Simulation summary

We ran r2SCAN+rVV10 on a surface Cu atom (bonded to 9 Cu, and to Ge of the adsorbate; level with the adsorbate-free surface's top heavy atom) beside intact adsorbed Ge(OMe)4 on bare Cu(111) (coverage 1.14 per nm²) (remark: at best metastable, as a reacted form is lower) and found that its shortest Cu–Cu bond is 2.47 Å, its longest Cu–Cu bond length is 2.66 Å and its interatomic distance of the Cu-Ge bond (substrate to adsorbate) is 2.35 Å.